First-principles data

compound; symmetry; system; method; remark; result
monoclinic HfO₂; -; nearest-neighbor Zr_Hf–Nᵢ pair, charge +2, spin 1/2, about C1 symmetry, nucleus: Hf with 7 O at 2.03 to 2.43 Å, 3.28 Å from the atom with the most spin; DD-PBE0 on HSE06 geometries; -; net spin on the atom (in its Voronoi cell) 0.007 electrons
fluorine-terminated m-ZrO₂(1̄11) with a F surface density of 18.0 nm⁻²; -; "reaction ZrBr3* + F* → Zr vacancy + ZrFBr3(g) at a top Zr atom (originally bonded to 6 F; already out on the surface, 6.4 Å from its lattice site), rebuilt surface geometry, in-plane cell area 1.33 nm²"; rev-vdW-DF2//r2SCAN+rVV10; "not checked against measurements; the surface has many rebuilt forms, and lower ones may exist; the surface is metastable, as it has a lower form"; desorption energy of the etch product 2.09 eV
amorphous SiOCN with 11% H (modelled as Si40O40N18C10H14); -; reaction Si-O + HCl → Si-Cl + H-O of one molecule with one Si-O bond, at one 1.62 Å bond picked as typical, with the attacked Si bonded to 3 O and 1 N, and the leaving O to 2 Si at an angle of 120° to the bond; PBE0-D3(BJ) on r2SCAN+rVV10 geometries; "the glass is a bond-switching model; the attacked bond doesn't fully break"; calculated gap of the cell at Γ (in the product) 6.53 eV
amorphous In-Ga oxide (In:Ga = 1:5); -; "O atom (bonded to 1 In and 2 Ga; 3.58 Å from the defect) at an O vacancy holding two H (charge 0; as two H on metals; the missing O was bonded to 1 In and 2 Ga; nearest metals Ga at 1.6 Å, Ga at 2.1 Å, In at 2.4 Å, Ga at 3.2 Å and Ga at 3.6 Å)"; LAK on r2SCAN geometries; "such values missed their lab check; a learned potential made the glass"; quadrupole coupling C_Q of ¹⁷O 4.56 MHz
amorphous In-Ga oxide (In:Ga = 2:1); -; "O atom (bonded to 1 In and 2 Ga; 2.56 Å from the defect) at an O vacancy holding two H (charge 0; as two H on metals; the missing O was bonded to 4 In; nearest metals In at 2.2 Å, In at 2.2 Å, In at 2.3 Å, In at 2.4 Å and Ga at 3.7 Å)"; r2SCAN; "such values missed their lab check; a learned potential made the glass"; "quadrupole coupling C_Q of ¹⁷O 5.20 MHz; field-gradient asymmetry η 0.27"
amorphous Si3N4 with 4.3 NH2 and 4.3 NH per nm²; -; "etch step (*N)2SiF2 + HF(g) + HF(g) → (*N)SiF3 + *NH + HF(g) (HF breaking the Si-N back bond, with a second HF as the proton's relay; once the site has reacted with 1 HF), at the Si that starts bonded to F at 1.59, F at 1.60, N at 1.71 and N at 1.73 Å, whose 1.71 Å bond breaks, 1.16 nm² cell"; HSE06-D3(BJ)//r2SCAN+rVV10; "one patch of a glass that a learned potential made; one site of one small amorphous model; the surface is metastable, as it has a lower form"; "calculated gap of the thin slab with its surface states (before the step) 4.60 eV; highest occupied level of the slab (before the step, relative to vacuum) -5.65 eV; lowest unoccupied level of the slab (before the step, relative to vacuum) -1.05 eV"
zinc blende SiGe; -; Mn_Si defect, an ordered alloy, charge +1, spin 1, about Td symmetry, nucleus: Mn with 4 Ge at 2.51 Å, part of the defect and with the most spin; HSE06; may be spin-contaminated; "net spin on the atom (in its Voronoi cell) 4.193 electrons; net s spin on the atom (in its PAW sphere) 0.044 electrons; net p spin on the atom (in its PAW sphere) -0.025 electrons; net d spin on the atom (in its PAW sphere) 3.995 electrons"
4H-SiC; -; nearest-neighbor Ga_Si–Va_C pair, 4H polytype, charge 0, spin 1/2, on the hexagonal site of Si and the quasi-cubic site of C, about Cs symmetry, nucleus: Ga with 3 C at 1.98 to 2.00 Å, part of the defect, 3.11 Å from the atom with the most spin; DD-PBE0 on HSE06 geometries; -; "quadrupole coupling eQVzz/h of ⁶⁹Ga 76.5 MHz; net spin on the atom (in its Voronoi cell) 0.017 electrons"
molybdenite (MoS₂); P6₃/mmc; nearest-neighbor F_S–Hᵢ pair, 2H polytype, at the measured lattice, charge -1, Cs symmetry, atom: the defect's H, with 2 Mo and 1 F as neighbours; r2SCAN; -; "single-atom (Einstein) wavenumber (stiffest axis, with all other atoms held) 1227 cm-1; single-atom (Einstein) wavenumber (middle axis, with all other atoms held) 1108 cm-1; single-atom (Einstein) wavenumber (softest axis, with all other atoms held) 861 cm-1"
amorphous In-Ga-Zn-O (In:Ga:Zn = 1:1:2); -; Ga atom (bonded to 4 O at 1.80 to 1.90 Å), quenched sample no. 7, free of defects; r2SCAN with semicore states; "such values missed their lab check; a learned potential made the glass; the sign means little, as η is near 1"; quadrupole coupling C_Q of ⁷¹Ga 15.1 MHz
low-density a-InGaZnO₄ model with ρ = 5.24 g·cm⁻³; -; O atom (neighbours In at 1.97 Å (which has 4 O), Zn at 2.01 Å (4 O), In at 2.07 Å (5 O)), pristine, quenched model 7, 1 eV broadening, energies calibrated against the measured ZnO peak; LAK with a full core hole on r2SCAN geometries; "such values missed their lab check; a learned potential made the glass"; "onset of the O K-edge absorption (where the cross-section reaches 0.25 Mb) 530.71 eV; centroid of the O K-edge absorption (over 528 to 548 eV) 538.55 eV; peak energy of the O K-edge absorption (1st of 4 peaks) 532.3 eV; peak energy of the O K-edge absorption (2nd of 4 peaks) 535.4 eV; peak energy of the O K-edge absorption (3rd of 4 peaks) 537.8 eV; peak energy of the O K-edge absorption (4th of 4 peaks) 546.8 eV"
B1 N1; F4̄3m; Ptᵢ defect, in the energetically most favorable arrangement on its migration route; PBEsol; not checked against measurements; "lowest principal value of the elastic dipole (positive if it expands the crystal) (charge 0) 45.7 eV; middle principal value of the elastic dipole (positive if it expands the crystal) (charge 0) 47.8 eV; highest principal value of the elastic dipole (positive if it expands the crystal) (charge 0) 78.0 eV"